Simulation summary

MoCl₅(ads) on Mo(321) by rev-vdW-DF2 (remark: this method missed its lab check on binding energies; some starts fell apart, so it may be short-lived) → harmonic free energy of adsorption at 10 Pa and 200 °C -5.58 eV, harmonic free energy of adsorption at 10 Pa and 300 °C -5.29 eV, harmonic free energy of adsorption at 10 Pa and 400 °C -5.01 eV
nitrided SiO₂ on the 4H-SiC{0001} faces, C atom (bonded to 4 Si at 1.85 to 1.97 Å; 3.7 Å from the defect's centre; 3.9 Å into the 4H-SiC from the interface at the Si face (0001) of 4H-SiC) at interstitial H (charge -1; 2.5 Å into the 4H-SiC from the interface at the Si face (0001) of 4H-SiC) in a stack by r2SCAN ΔSCF on HSE06 geometries (remark: atoms' shifts narrowly missed their lab check; one small model of the interface) → change in the same atom's C 1s binding energy on introducing the defect -0.60 eV
gaseous SiH2(NsBu2), name: (di-sec-butylamido)dihydridosilicon by binary-encounter-Bethe (BEB) theory on Hartree-Fock orbitals with an ωB97M-V threshold (remark: not checked against measurements) → total electron impact ionisation cross-section at 50 eV 25.2 Å², total electron impact ionisation cross-section at 70 eV 26.8 Å², total electron impact ionisation cross-section at 100 eV 26.0 Å², total electron impact ionisation cross-section at 200 eV 20.5 Å², total electron impact ionisation cross-section at 500 eV 11.9 Å², total electron impact ionisation cross-section at 1000 eV 7.19 Å²
two-atom system of uncharged C and Cd in free space, lowest electronic state found, head-on collision, by centre-of-mass energy by scalar-relativistic PBE0 (remark: not checked against measurements) → closest-approach distance at 1 eV 1.669 angstrom, closest-approach distance at 3 eV 1.544 angstrom, closest-approach distance at 10 eV 1.331 angstrom, closest-approach distance at 30 eV 1.091 angstrom, closest-approach distance at 100 eV 0.830 angstrom, closest-approach distance at 300 eV 0.625 angstrom
Al3Nb (I4/mmm), Al vacancy, D022 structure by r2SCAN meta-GGA (remark: this method missed its lab check on diffusion in compounds) → defect formation energy (effective), E_f^eff, for the on-stoichiometry crystal at 300 °C 2.08 eV
gaseous IrBr3, name: iridium tribromide by binary-encounter-Bethe (BEB) theory on Hartree-Fock orbitals with an ωB97M-V threshold (remark: not checked against measurements; Hartree-Fock's electronic state may differ from DFT's) → total electron impact ionisation cross-section at 10 eV 0.0477 Å², total electron impact ionisation cross-section at 12 eV 0.439 Å², total electron impact ionisation cross-section at 15 eV 2.63 Å², total electron impact ionisation cross-section at 20 eV 6.65 Å², total electron impact ionisation cross-section at 30 eV 11.6 Å², total electron impact ionisation cross-section at 50 eV 15.3 Å²
amorphous In-Ga-Zn oxide (In:Ga:Zn = 3:1:1), O atom (bonded to 2 In and 1 Zn; 2.99 Å from the defect) at an O vacancy holding one H (charge -1; as H on metal; the missing O was bonded to 2 In and 2 Zn; nearest metals Ga at 1.6 Å, In at 1.6 Å, Zn at 2.1 Å, Ga at 3.2 Å and Zn at 3.4 Å) by HSE06 on r2SCAN geometries (remark: such values missed their lab check; a learned potential made the glass; it may ionize in a larger cell; metals trap two of the electrons, and in HSE06 such forms are almost never as stable as charge +1; the sign means little, as η is near 1) → C_Q (e²qQ/h) of ¹⁷O 3.40 MHz
4H-SiC (P63mc) with Sb on 0.781% of the Si sites (3.8×10²⁰ cm⁻³), periodic array of neutral dopants, site beside 4 C (hexagonal), at the undoped r2SCAN lattice, site symmetry 3m, no spin-orbit coupling by LAK on r2SCAN geometries (remark: the same calculation in HSE06 missed its lab check; another form is close in energy, and other methods may prefer it) → calculated band gap change of the undoped host at the same electron concentration in a jellium background -0.009 eV, electron optical effective mass (undoped host, same electron concentration, jellium background) 0.421 m_0, bare plasma frequency ωp of the dopant-free host with equally many electrons in jellium 1.11 eV
orthorhombic Ti-Zn compound TiZn₁₆ (Cmcm) by r2SCAN+rVV10//rev-vdW-DF2 (remark: not checked against measurements) → heat of formation -0.07 eV atom⁻¹
glassy In₂O₃, mean spectrum of 8 random O atoms, defect-free, quenched sample 4, 1 eV broadening, energy scale calibrated to ZnO's measured peak by r2SCAN with half a core hole (remark: such values missed their lab check; a learned potential made the glass) → onset energy of the oxygen K-edge NEXAFS spectrum at the 0.25 Mb level 531.48 eV, normalized first moment of the O K-edge XAS spectrum over 528–548 eV 538.38 eV, X-ray absorption peak energy Ep (O K edge, 1st of 2 peaks) 533.7 eV, absorption peak position E_peak at the O K edge (peak 2 of 2) 538.1 eV
α-quartz silica (P3₂21), magnesium–boron complex (Mg_Si–B_Si), charge 0, spin 1/2, about C1 symmetry, nucleus: O with 1 O at 1.33 Å and 1 Mg at 2.12 Å, part of the defect and with the most spin by r2SCAN on HSE06 geometries → nuclear quadrupole coupling constant of ¹⁷O 17.6 MHz, spin-up minus spin-down electron count in the atom's Voronoi cell 0.632 electrons
amorphous InGaO_x (In/Ga = 1/2), Ga atom (bonded to 4 O; 3.07 Å from the defect) at an O vacancy holding two H (charge 0; as two H on metals; the missing O was bonded to 4 Ga; nearest metals Ga at 1.6 Å, Ga at 2.1 Å, Ga at 2.3 Å, Ga at 2.3 Å and Ga at 3.2 Å) by r2SCAN meta-GGA (remark: not checked against measurements; a learned potential made the glass; with the core hole its sign may differ) → initial-state gallium 1s core-electron binding energy minus its mean value in the film without defects -0.38 eV, initial-state gallium 1s core-electron binding energy minus that of the same atom without the defect -0.41 eV
aluminum nitride (AlN), vacancy–gallium complex (V_N–Ga_Al), charge -1, atom: N with 3 Al at 1.86 to 1.87 Å and 1 Ga at 2.04 Å, 2.0 Å from the defect by PBEsol ΔSCF on r2SCAN geometries (remark: such values missed their lab check) → N 1s XPS chemical shift relative to the defect-free host -0.82 eV
amorphous HfO2 with 6.7 OH per nm², reaction Hf(NMe2)4 → HfC8H24N4(H)* (in which the surface's O-H bond parts, with what it took from the surface in brackets; Hf(NMe2)4 = tetrakis(dimethylamido)hafnium) at a full inhibitor layer of 1,2,4-triazole (bound by triazole + OH* → C2H2N3* + H2O; 4.2 per nm²), 1.19 nm² cell by rev-vdW-DF2//r2SCAN+rVV10 (remark: not checked against measurements; one patch of a glass that a learned potential made) → transition-state energy relative to the separated reactants -0.60 eV, activation energy Ea referenced to the adsorbed state 0.53 eV, increase in TS energy caused by the inhibitor, relative to the uninhibited surface, each at its best site 1.27 eV, reaction energy to the adsorbed products, relative to the separated reactants -1.87 eV
HfZrO4 (Pc), F on O's site, an ordered alloy, in its lowest form at each charge by HSE06 hybrid DFT (remark: not checked against measurements) → relaxation volume of the defect with charge +1, electron chemical potential at the VBM 0.7 Å³, relaxation volume at charge +1, Fermi level at the bottom of the conduction band 2.5 Å³, ∂E^f/∂ε_biax, (001) plane, tensile ε > 0, q = +1, EF = VBM -12 meV/%, rate of change of formation energy with axial tensile strain, stress applied along [100] only, charge +1, electron chemical potential at the valence band maximum -25 meV/%
(111) surface of silicon with one H atop every top-layer Si atom, etch step (*Si)2Si(OH)2 + H2O(g) + H2O(g) → (*Si)Si(OH)3 + *SiH + H2O(g) (H2O breaking the Si-Si back bond, with a second H2O as the proton's relay; once the site has reacted with 1 H2O), 1.15 nm² cell by rev-vdW-DF2//r2SCAN+rVV10 (remark: not checked against measurements; other bonds change too) → reaction energy ΔE = E(separated products) − E(separated reactants) -0.63 eV, reaction energy before product desorption, relative to the separated reactants -0.90 eV, product desorption energy 0.26 eV